First-principles data

Within PET-MAD-S 1.6 (machine-learned potential), NaCaLaBr6 [P312] (remark: without LO-TO splitting) is found to have a top optical phonon of 180 cm⁻¹.
Within MACE-MPA-0 (machine-learned potential), KO6ScZr2 [Amm2] (remark: without LO-TO splitting) is found to have a top optical phonon of 772 cm⁻¹.
Within PBE, D03-ordered triiron aluminide (remark: without LO-TO splitting) is found to have a top optical phonon of 351 cm⁻¹.
Within PET-MAD-S 1.6 (machine-learned potential), CuGaSTe [R3m] (under uniaxial strain of +2% in the [0001] direction) (remark: without LO-TO splitting) is found to have a top optical phonon of 371 cm⁻¹.
Hf2NbO6 [P-3m1] was studied in PBEsol (remark: without LO-TO splitting), where its top optical phonon equals 588 cm⁻¹.
Measurements on unstrained C (diamond, Fd-3m) find a highest zone-centre phonon of 1332 cm⁻¹ (single crystal, T2g, Raman). Within LDA, cubic diamond (carbon) (ε_biax = +2% in the (001) plane) (remark: without LO-TO splitting) is found to have a top optical phonon of 1303 cm⁻¹.
Cl6CsPbRb [F-43m] was studied in LDA (remark: without LO-TO splitting), where its top optical phonon equals 275 cm⁻¹.
Ge2Te5Y2 [P-3m1] (ε_biax = -1.5% in the (0001) plane) was studied in rVV10 (remark: without LO-TO splitting), where its top optical phonon equals 188 cm⁻¹.
Within SevenNet-l3i5 (machine-learned potential), ordered Cd3Si0.5Ge0.5O [Imm2] (remark: without LO-TO splitting) is found to have a top optical phonon of 272 cm⁻¹.
Within SevenNet-l3i5 (machine-learned potential), rock-salt zirconium nitride [Fm-3m] (-2.4% axial strain along [001] at fixed cross-section) (remark: without LO-TO splitting) is found to have a top optical phonon of 514 cm⁻¹.
WVSiN [Pmm2] was studied in SevenNet-0 (machine-learned potential) (remark: without LO-TO splitting), where its top optical phonon equals 469 cm⁻¹.
Within PET-OMAD-S (machine-learned potential), NiAs-type NiBi [P63/mmc] (remark: without LO-TO splitting) is found to have a top optical phonon of 210 cm⁻¹.